Simulation summary

V2W4Mo3 (P-3m1) by DFT (r2SCAN) => formation enthalpy -0.08 eV/atom
La₃Fe₅O₁₂ (Ia3̄d), (110)-oriented surface by the study of adsorption in HSE06+D4 (starting from r2SCAN's structures) => adsorption energy E_ads of OH calculated using HSE06 with the D4 dispersion correction -0.45 eV